Calculated properties

Cl<sub>6</sub>LaLi<sub>2</sub>Rb (No. 148) was studied in DFT (PBEsol), where its calculated density equals 2.496 g/cm³, its average nearest-neighbor distance equals 2.639 Å, its cell length a equals 6.665 Å, its c-axis lattice parameter equals 23.40 Å and its average distance from the La site to its 6 nearest neighbors equals 2.762 Å. Within DFT (r2SCAN), Co<sub>3</sub>Sr (No. 166) is found to have a calculated density of 5.734 g/cm³, an average nearest-neighbor distance of 2.504 Å, a cell length a of 4.056 Å, a c-axis lattice parameter of 16.13 Å and an average distance from the Co site to its 6 nearest neighbors of 2.370 Å. Within DFT (r2SCAN), CsMnOsO6 (P-31m) is found to have a calculated density of 5.244 g/cm³, an average nearest-neighbor distance of 2.006 Å, a cell length a of 5.158 Å and a c-axis lattice parameter of 13.03 Å. B<sub>2</sub>InN<sub>6</sub>Sc<sub>3</sub> (No. 38) was studied in DFT (r2SCAN), where its calculated density equals 4.510 g/cm³, its average nearest-neighbor distance equals 1.704 Å, its cell length a equals 4.613 Å, its unit cell dimension b equals 5.037 Å, its c-axis lattice parameter equals 11.26 Å and its average distance from the B site to its 6 nearest neighbors equals 2.101 Å. Within DFT (PBEsol), Cd<sub>4</sub>La<sub>3</sub>Zn<sub>2</sub> (No. 12) is found to have a calculated density of 7.617 g/cm³, an average nearest-neighbor distance of 2.957 Å, a cell length a of 10.98 Å, a unit cell dimension b of 4.915 Å, a c-axis lattice parameter of 9.177 Å and a β (conventional cell) of 118.7 deg. Within DFT (PBEsol), Li5PTe (P4/mmm) is found to have a calculated density of 2.740 g/cm³, an average nearest-neighbor distance of 2.655 Å, a cell length a of 4.266 Å, a c-axis lattice parameter of 6.436 Å and an average distance from the Te site to its 8 nearest neighbors of 2.696 Å. Within DFT (r2SCAN), Au2Pb (Fm-3m) (remark: doubtful) is found to have a calculated density of 13.44 g/cm³. AlKO<sub>2</sub> (No. 194) was studied in DFT (r2SCAN), where its calculated density equals 3.655 g/cm³, its average nearest-neighbor distance equals 2.125 Å, its cell length a equals 2.933 Å, its c-axis lattice parameter equals 11.96 Å and its average distance from the Al site to its 6 nearest neighbors equals 1.958 Å. Ni<sub>2</sub>Si<sub>2</sub>Ta (No. 139) was studied in DFT (r2SCAN), where its calculated density equals 9.307 g/cm³, its average nearest-neighbor distance equals 2.338 Å, its cell length a equals 3.575 Å, its c-axis lattice parameter equals 9.895 Å and its average distance from the Ta site to its 16 nearest neighbors equals 2.914 Å. SnAsSe2 (P21/m) was studied in DFT (PBEsol), where its calculated density equals 5.976 g/cm³, its average nearest-neighbor distance equals 2.546 Å, its cell length a equals 4.527 Å, its unit cell dimension b equals 3.987 Å, its c-axis lattice parameter equals 10.84 Å and its β (conventional cell) equals 92.35 deg. FeCo2Pd (P4/mmm) was studied in DFT (PBEsol), where its calculated density equals 9.859 g/cm³, its average nearest-neighbor distance equals 2.553 Å, its cell length a equals 3.610 Å, its c-axis lattice parameter equals 3.619 Å and its average distance from the Pd site to its 12 nearest neighbors equals 2.555 Å. InSb (P63/mmc) was studied in DFT (r2SCAN), where its calculated density equals 6.864 g/cm³, its average nearest-neighbor distance equals 3.060 Å, its cell length a equals 4.266 Å, its c-axis lattice parameter equals 7.263 Å and its average distance from the Sb site to its 6 nearest neighbors equals 3.060 Å. In experiments on InSb (cubic, F-43m), the density is 5.775 g/cm³ (300 K). Cd<sub>2</sub>O<sub>8</sub>Pb<sub>3</sub> (No. 12) was studied in DFT (r2SCAN), where its calculated density equals 8.196 g/cm³, its average nearest-neighbor distance equals 2.179 Å, its cell length a equals 10.88 Å, its unit cell dimension b equals 6.569 Å, its c-axis lattice parameter equals 5.692 Å and its β (conventional cell) equals 103.9 deg. NiSi2P3 (Cm) (Cm order) was studied in DFT (r2SCAN), where its calculated density equals 3.354 g/cm³, its average nearest-neighbor distance equals 2.194 Å, its cell length a equals 6.255 Å, its unit cell dimension b equals 10.86 Å, its c-axis lattice parameter equals 6.408 Å and its β (conventional cell) equals 109.1 deg. ZnHgSe2 (P21/m) was studied in rev-vdW-DF2, where its calculated density equals 6.718 g/cm³, its average nearest-neighbor distance equals 2.474 Å, its cell length a equals 6.090 Å, its unit cell dimension b equals 4.087 Å, its c-axis lattice parameter equals 8.419 Å and its β (conventional cell) equals 90.45 deg. Within DFT (PBEsol), CoLaSn (No. 129) is found to have a calculated density of 7.617 g/cm³, an average nearest-neighbor distance of 2.747 Å, a cell length a of 4.446 Å, a c-axis lattice parameter of 6.981 Å and an average distance from the Sn site to its 4 nearest neighbors of 2.595 Å. SrPO3 (I4/mmm) was studied in DFT (r2SCAN), where its calculated density equals 5.071 g/cm³, its average nearest-neighbor distance equals 1.964 Å, its cell length a equals 5.361 Å, its c-axis lattice parameter equals 7.594 Å and its average distance from the P site to its 6 nearest neighbors equals 1.896 Å. Within DFT (r2SCAN), O<sub>6</sub>Sb<sub>2</sub>Sn (No. 15) is found to have a calculated density of 6.616 g/cm³, an average nearest-neighbor distance of 1.977 Å, a cell length a of 17.20 Å, a unit cell dimension b of 4.851 Å, a c-axis lattice parameter of 5.515 Å and a β (conventional cell) of 90.83 deg. Within DFT (r2SCAN), AsB<sub>6</sub>P<sub>2</sub>Sb<sub>3</sub> (No. 156) is found to have a calculated density of 5.159 g/cm³, an average nearest-neighbor distance of 2.082 Å, a cell length a of 3.486 Å, a c-axis lattice parameter of 17.35 Å and an average distance from the B site to its 4 nearest neighbors of 2.148 Å. Mn2Rh5Cu (I4/mmm) was studied in DFT (PBEsol) (remark: not the ground state), where its calculated density equals 10.96 g/cm³, its average nearest-neighbor distance equals 2.633 Å, its cell length a equals 5.314 Å, its c-axis lattice parameter equals 7.380 Å and its average distance from the Mn site to its 12 nearest neighbors equals 2.641 Å. AuGeSb (No. 216) (uniaxially strained by +2% along [110]) was studied in DFT (r2SCAN), where its calculated density equals 9.230 g/cm³, its average nearest-neighbor distance equals 2.813 Å, its minimum distance from Au to its nearest neighbors equals 2.806 Å, its first-shell Au bond distance (max.) equals 2.871 Å and its average strain perpendicular to the loading direction equals -0.829 %. MgNi<sub>2</sub>Si<sub>3</sub> (No. 139) was studied in DFT (r2SCAN), where its calculated density equals 4.411 g/cm³, its average nearest-neighbor distance equals 2.349 Å, its cell length a equals 3.822 Å, its c-axis lattice parameter equals 23.29 Å and its average distance from the Mg site to its 16 nearest neighbors equals 2.966 Å. Within DFT (r2SCAN), Ag<sub>3</sub>Co (No. 221) is found to have a calculated density of 9.825 g/cm³, an average nearest-neighbor distance of 2.838 Å, a cell length a of 4.014 Å and an average distance from the Ag site to its 12 nearest neighbors of 2.838 Å. Cd<sub>2</sub>GeSnSr<sub>3</sub> (No. 44) was studied in DFT (r2SCAN), where its calculated density equals 5.018 g/cm³, its average nearest-neighbor distance equals 3.037 Å, its cell length a equals 4.669 Å, its unit cell dimension b equals 4.843 Å, its c-axis lattice parameter equals 19.87 Å and its average distance from the Cd site to its 3 nearest neighbors equals 2.756 Å. ordered HgSe<sub>0.4</sub>Te<sub>0.6</sub> (No. 71) was studied in DFT (r2SCAN), where its calculated density equals 9.652 g/cm³, its average nearest-neighbor distance equals 2.914 Å, its cell length a equals 4.176 Å, its unit cell dimension b equals 6.014 Å, its c-axis lattice parameter equals 21.15 Å and its average distance from the Hg site to its 6 nearest neighbors equals 2.985 Å. Within hybrid DFT (HSE06), Ga<sub>2</sub>Se<sub>3</sub> (No. 169) is found to have a calculated density of 4.897 g/cm³, an average nearest-neighbor distance of 2.382 Å, a cell length a of 6.805 Å, a c-axis lattice parameter of 19.09 Å and an average distance from the Se site to its first coordination shell of 2.430 Å. Within rev-vdW-DF2, H<sub>3</sub>P (No. 40) is found to have a calculated density of 1.016 g/cm³, an average nearest-neighbor distance of 1.432 Å and an average distance from the P site to its 3 nearest neighbors of 1.432 Å. Experimentally, H3P (phase not stated) has a density of 0.896 g/cm³ (103 K). NaBaCdBi (P4/nmm) was studied in DFT (PBEsol), where its calculated density equals 6.204 g/cm³, its average nearest-neighbor distance equals 3.447 Å, its cell length a equals 5.551 Å, its c-axis lattice parameter equals 8.370 Å and its average distance from the Bi site to its 8 nearest neighbors equals 3.457 Å. UNiP2 (P4/nmm) was studied in DFT (PBEsol), where its calculated density equals 9.736 g/cm³, its average nearest-neighbor distance equals 2.502 Å, its cell length a equals 3.695 Å, its c-axis lattice parameter equals 8.960 Å and its average distance from the P site to its first coordination shell equals 2.575 Å. Al<sub>4</sub>S<sub>4</sub>Si (No. 9) was studied in DFT (r2SCAN), where its calculated density equals 2.321 g/cm³, its average nearest-neighbor distance equals 2.229 Å, its cell length a equals 12.23 Å, its unit cell dimension b equals 10.61 Å, its c-axis lattice parameter equals 6.518 Å and its β (conventional cell) equals 116.6 deg. Within hybrid DFT (HSE06), Cd<sub>2</sub>SeTe<sub>3</sub>Zn<sub>2</sub> (No. 42) is found to have a calculated density of 5.580 g/cm³, an average nearest-neighbor distance of 2.612 Å, a cell length a of 8.778 Å, a unit cell dimension b of 8.822 Å, a c-axis lattice parameter of 12.56 Å and an average distance from the Zn site to its 4 nearest neighbors of 2.633 Å. Within DFT (r2SCAN), AlCo<sub>4</sub>Mn<sub>3</sub> (No. 65) (Cmmm chemical order, 42% hetero-pairs) is found to have a calculated density of 7.783 g/cm³, an average nearest-neighbor distance of 2.445 Å, a cell length a of 5.659 Å, a unit cell dimension b of 11.36 Å and a c-axis lattice parameter of 5.675 Å.